Computed values

Within optB88-vdW, PdTe (R3m) is found to have a density of electronic states g(E) within roughly 0.4 eV on either side of the Fermi level of 0.467 states/eV per atom.
Within HSE12s, the (110) face of TiVRuSn (F-43m, #216) (4.4 Å thick film) is found to have a calculated electronic band gap of 0.00 eV.